r²SCAN gives a Ru interstitial (Ruᵢ) in ordered Ga₀.₇₅Al₀.₂₅P in P4̄3m, #215 (atomically ordered alloy) a QTAIM charge of the Ru atom with the defect in the +2 charge state of 0.08 e, a QTAIM charge of the Ru atom with the defect in the +1 charge state of -0.03 e, a QTAIM charge of the Ru atom with the defect in the 0 charge state of -0.14 e, a QTAIM charge of the Ru atom with the defect in the -1 charge state of -0.45 e and a QTAIM charge of the Ru atom with the defect in the -2 charge state of -0.63 e.